When C13H16Br2Zr [P-1] is calculated with r²SCAN+rVV10 shifted to the HSE06 gap, the refractive index extrapolated to infinite wavelength is 1.84, the ε∞ is 3.40, the 589 nm refractive index is 1.90, the long-wavelength refractive-index anisotropy is 0.053, the birefringence value (Δn) at λ = 589 nm is 0.070 and the Vd is 15.

When Ag2AuSn4 [C2/m] is calculated with DFT (r2SCAN), the DOS at EF with SOC is 0.36 per eV per atom.